Calculated properties

## Hf$_{3}$Sn (space group Pm$\bar{3}$m, cubic)
DFT-r2SCAN results
density of states within about 0.2 eV of the Fermi level: 0.826 states/eV per atom
mean Fermi velocity: 3.449 10⁵ m/s
shear modulus (Hill average): 57.12 GPa
Young's modulus (Hill average): 147.6 GPa
elastic constant C11: 156.5 GPa
elastic constant C12: 99.20 GPa

## Mn2CrGeS6 (space group R3)
GAM results
density of states within about 0.2 eV of the Fermi level: 0.372 states/eV per atom
spin polarisation near the Fermi level: 24.96 %
largest spin moment on one atom: 3.994 μB

## Cr$_{3}$NiSi$_{4}$ (space group R3, rhombohedral)
DFT-PBEsol results
density of states within about 0.2 eV of the Fermi level: 0.764 states/eV per atom

## Pt$_{4}$Co$_{2}$PdNi (space group Amm2, orthorhombic)
BLYP results
density of states within about 0.2 eV of the Fermi level: 1.339 states/eV per atom
spin polarisation near the Fermi level: -56.86 %
largest spin moment on one atom: 1.917 μB

## Mn$_{2}$CoGe (space group P4/mmm, tetragonal), under biaxial strain of +3% in the (001) plane
PBEsol+SOC results
density of states within about 0.2 eV of the Fermi level: 0.871 states/eV per atom
largest spin moment on one atom: 2.257 μB
largest orbital moment on one atom, in size: 0.059 μB

## Co$_{7}$Al (space group Fm$\bar{3}$m, cubic), under biaxial strain of +2.25% in the (001) plane
TM results
density of states within about 0.2 eV of the Fermi level: 0.859 states/eV per atom
spin polarisation near the Fermi level: -54.73 %
largest spin moment on one atom: 1.669 μB

## VNi$_{4}$S$_{4}$ (space group I$\bar{4}$2m, tetragonal), keeping the HfNi$_{4}$S$_{4}$ lattice
BLYP results
density of states within about 0.2 eV of the Fermi level: 1.159 states/eV per atom

## TiAl3-type Pd3In (space group I4/mmm)
LDA+SOC results
density of states within about 0.2 eV of the Fermi level: 0.459 states/eV per atom
mean Fermi velocity: 5.666 10⁵ m/s